Simulation summary

| compound | space group | case | method | result | lab value |
|---|---|---|---|---|---|
| hexagonal TaMo3S8 | P-6m2, #187 | - | r2SCAN+D3(BJ) | cell length a 3.209 Å; c-axis lattice parameter 24.58 Å; mass density 5.495 g cm⁻³; mean nearest-neighbour distance 2.417 Å; shortest S–neighbor distance in the first coordination shell 2.409 Å; maximum distance from S to its first-shell neighbors 2.440 Å | - |
| tetragonal GeScInSe4 | I-4m2, #119 | -1% uniaxial strain parallel to [001] | DFT-PBEsol | cell length a 5.482 Å; c-axis lattice parameter 10.83 Å; mass density 5.593 g cm⁻³; mean nearest-neighbour distance 2.680 Å; shortest In–neighbor distance in the first coordination shell 2.741 Å; maximum distance from In to its first-shell neighbors 2.753 Å | - |
| monoclinic CaMnSSe | Cm, #8 | +0.8% uniaxial strain parallel to [100] | DFT-PBEsol | cell length a 6.822 Å; cell parameter along the b axis 3.871 Å; c-axis lattice parameter 6.661 Å; mass density 4.145 g cm⁻³; mean nearest-neighbour distance 2.661 Å; shortest Se–neighbor distance in the first coordination shell 2.671 Å | - |
| trigonal SnBi2Sb2Te7 | P3m1, #156 | under biaxial strain of +2.4% in the (0001) plane | rev-vdW-DF2 | cell length a 4.500 Å; c-axis lattice parameter 23.33 Å; mass density 6.793 g cm⁻³; mean nearest-neighbour distance 3.122 Å; shortest Bi–neighbor distance in the first coordination shell 3.105 Å; maximum distance from Bi to its first-shell neighbors 3.289 Å | - |
| monoclinic ScTl2GaSe4 | P2/m, #10 | - | DFT-PBEsol | cell length a 6.786 Å; cell parameter along the b axis 3.836 Å; c-axis lattice parameter 7.569 Å; mass density 7.075 g cm⁻³; mean nearest-neighbour distance 2.791 Å; lattice angle β of the conventional cell 90.69 degrees | - |
| Cd5ZnS6 | P3m1 | - | DFT-PBEsol | cell length a 4.059 Å; c-axis lattice parameter 19.99 Å; mass density 4.773 g cm⁻³; mean nearest-neighbour distance 2.469 Å; shortest S–neighbor distance in the first coordination shell 2.323 Å; maximum distance from S to its first-shell neighbors 2.525 Å | - |
| Ni4Ti2V2Ge7 | I4/mmm | - | DFT-PBE | cell length a 12.87 Å; c-axis lattice parameter 5.054 Å | - |
| tetragonal LaC2 | I4/mmm | - | DFT-PBE | cell length a 3.950 Å; c-axis lattice parameter 6.571 Å; mass density 5.279 g cm⁻³; mean nearest-neighbour distance 1.743 Å; shortest C–neighbor distance in the first coordination shell 1.296 Å; maximum distance from C to its first-shell neighbors 1.296 Å | a = 3.934, c = 6.572 Å (CaC2 type, 297 K, neutron diffraction), density 5.32 g/cm³ (CaC2 type) |
| orthorhombic ordered Ta0.5Nb0.5P | Imm2, #44 | - | DFT-PBE | cell length a 3.333 Å; cell parameter along the b axis 3.348 Å; c-axis lattice parameter 11.44 Å; mass density 8.741 g cm⁻³; mean nearest-neighbour distance 2.538 Å; shortest Nb–neighbor distance in the first coordination shell 2.536 Å | - |
| MgSiO3 | R3c | -0.8% uniaxial strain along [1-100] | DFT-PBEsol | cell length a 4.820 Å; c-axis lattice parameter 12.44 Å; mass density 3.976 g cm⁻³; mean nearest-neighbour distance 1.807 Å; shortest Si–neighbor distance in the first coordination shell 1.758 Å; maximum distance from Si to its first-shell neighbors 1.863 Å | unstrained MgSiO3 (enstatite (orthorhombic), Pbca): density 3.18 g/cm³ (synthetic) |
| rhombohedral LaBiAl2O6 | R32, #155 | under biaxial strain of -1.5% in the (0001) plane | DFT-PBE | cell length a 5.331 Å; c-axis lattice parameter 13.24 Å; mass density 7.609 g cm⁻³; mean nearest-neighbour distance 2.011 Å; shortest Al–neighbor distance in the first coordination shell 1.905 Å; maximum distance from Al to its first-shell neighbors 1.914 Å | - |
| trigonal HfMo5CN5 | P3m1, #156 | under biaxial strain of -4.5% in the (11-20) plane | DFT-r2SCAN | cell length a 2.826 Å; c-axis lattice parameter 16.35 Å; mass density 10.44 g cm⁻³; mean nearest-neighbour distance 2.135 Å; shortest C–neighbor distance in the first coordination shell 2.134 Å; maximum distance from C to its first-shell neighbors 2.151 Å | - |
| rhombohedral Ti4WC5 | R-3m, #166 | under biaxial strain of -0.8% in the (0001) plane | DFT-PBE | cell length a 3.040 Å; c-axis lattice parameter 37.90 Å; mass density 7.148 g cm⁻³; mean nearest-neighbour distance 2.156 Å; shortest W–neighbor distance in the first coordination shell 2.168 Å; maximum distance from W to its first-shell neighbors 2.168 Å | - |
| Mg2GeSnN4 | Pc | +2% biaxial strain in the (001) plane | DFT-PBE | cell length a 5.493 Å; cell parameter along the b axis 6.960 Å; c-axis lattice parameter 5.664 Å; mass density 4.539 g cm⁻³; mean nearest-neighbour distance 1.999 Å; shortest N–neighbor distance in the first coordination shell 1.899 Å | - |
| hexagonal Ta5N6 | P63/mcm, #193 | - | DFT-PBE | cell length a 5.218 Å; c-axis lattice parameter 10.45 Å; mass density 13.33 g cm⁻³; mean nearest-neighbour distance 2.155 Å; shortest N–neighbor distance in the first coordination shell 2.142 Å; maximum distance from N to its first-shell neighbors 2.206 Å | a = 5.16, c = 10.27 Å (hexagonal, X-ray and neutron diffraction) |
| LaMnZn2 | P4/mmm | - | DFT-PBEsol | cell length a 3.208 Å; c-axis lattice parameter 7.143 Å; mass density 7.335 g cm⁻³; mean nearest-neighbour distance 2.765 Å; shortest Zn–neighbor distance in the first coordination shell 2.620 Å; maximum distance from Zn to its first-shell neighbors 2.622 Å | - |